Calculated properties

The Cd(Si) defect in Mo3Si (Pm-3n) was studied in r²SCAN, where its Bader charge on Cd equals -0.39 e, its local magnetic moment on Cd equals 0 Bohr magnetons, its relaxation volume ΔV_rel equals 6.6 Å3 and its minimum Cd-Mo distance equals 2.79 angstrom.

The Cd(N) defect in Ti2CN (I41/amd) (chemically ordered alloy) was studied in r²SCAN, where its Bader charge on Cd equals -0.32 e, its local magnetic moment on Cd equals 0 Bohr magnetons, its relaxation volume ΔV_rel equals 17.9 Å3, its minimum Cd-Ti distance equals 2.43 angstrom, its minimum Cd-C distance equals 3.02 angstrom and its minimum Cd-N distance equals 3.05 angstrom.

Within r²SCAN, the Cd(Rh) defect in RhSi (Pnma) is found to have a Bader charge on Cd of 0.25 e, a local magnetic moment on Cd of 0 Bohr magnetons, a relaxation volume ΔV_rel of 8.4 Å3, a minimum Cd-Si distance of 2.55 angstrom and a minimum Cd-Rh distance of 2.78 angstrom.

Vacancy-mediated Cd diffusion in AlNi (Pm-3m) (occupying the Ni lattice site, associated with a missing Ni atom) was studied in r²SCAN, where its Bader charge on Cd in the most stable configuration equals -1.07 e, its m_Cd, lowest-energy state equals 0 Bohr magnetons, its relaxation volume in the lowest-energy state equals 8.2 Å3, its shortest Cd-Al distance in the lowest-energy state equals 2.61 angstrom and its shortest Cd-Ni distance in the lowest-energy state equals 2.82 angstrom.

Ag on Cd's site next to In on Cd's site in zinc-blende CdTe (F-43m) (charge 0) was studied in r²SCAN, where its mean Bader charge on 2 Cd atoms at 6.1 Å from the defect centre equals 0.59 e and its Bader charge of one Cd atom 6.9 Å from the defect center equals 0.59 e.

Cd on Pt's site in PtAl2 (Fm-3m) was studied in r²SCAN, where its Bader charge on Cd equals -2.03 e, its local magnetic moment on Cd equals 0 Bohr magnetons, its relaxation volume ΔV_rel equals 9.1 Å3 and its minimum Cd-Al distance equals 2.71 angstrom.

Within r²SCAN, the Cd(i) defect in Nb2N (P-31m) is found to have a Bader charge on Cd of -0.90 e, a local magnetic moment on Cd of 0 Bohr magnetons, a relaxation volume ΔV_rel of 24.0 Å3 and a minimum Cd-Nb distance of 2.47 angstrom.

The Cd(Si) defect in RuSi (Pm-3m) was studied in r²SCAN, where its Bader charge on Cd equals 0.43 e, its local magnetic moment on Cd equals 0 Bohr magnetons, its relaxation volume ΔV_rel equals 6.3 Å3, its minimum Cd-Ru distance equals 2.64 angstrom and its minimum Cd-Si distance equals 2.92 angstrom.